Computed values

According to PBE, a (110)-oriented ordered EuS0.5Te0.5 surface [P4/mmm, No. 123] (thickness t = 6.2 Å) has an electron work function of 3.00 eV.
According to PBE, a sheet of NbTe4W has an electron work function of 4.91 eV.
According to AM05, the (11-20) surface of NbSiC2 [R3m] (9.6 Å film) has an electron work function of 3.75 eV.
At the r2SCAN level, Cd_Ga (next to 1 Ga and 3 Te) in a sheet of ordered GaTe0.5Se0.5 (5.56% Cd substitution) (remark: doubtful) shows an electron work function of 5.74 eV.